ωB97M-V/SMD//B3LYP-D4 with no outer waters run on [Bi(C2H7O7P2)(H2O)7]2+ cation in aqueous media, dodecahedral, singlet, ligand bound by 1 phosphoryl O, protonated at alcohol O and phosphoryl O ×3; ligand, in any protonation state: 1-hydroxyethane-1,1-diphosphonate finished: Wiberg bond order from Bi to the ligand's phosphoryl O = 0.35, lowest Wiberg bond order from Bi to water = 0.18, highest Wiberg bond order from Bi to water = 0.27